Calculated properties

Compound, Symmetry, System, Method, Remark, Result
Hf5AlSn2, C2/c, "neutral Hf vacancy (15-fold site), 32-atom cell, from the pure elements", optB86b-vdW, doubtful: it includes the strain energy of another functional's geometry, defect formation energy 2.6 eV
ScHfIr2, Cmmm, -, r2SCAN, -, lattice constant a 4.415 Å; unit-cell edge length b 4.420 Å; lattice constant c 6.994 Å; theoretical density 14.79 g/cm^3; average nearest-neighbor distance 2.806 Å; mean nearest-neighbour (NN) distance of hafnium for a coordination number of 14 2.990 Å
Fr5HF4, I4/m, "(100) surface, 9.7 Å film", TASK, doubtful: the result may have an error that comes from the set-up or the analysis, computed Eg^dir 3.391 eV
Ag2ZnAsS4, I-4, "neutral Ag-on-As antisite, 32-atom cell", PBEsol, -, DOS near EF (about ±0.4 eV) 0.304 states/eV per atom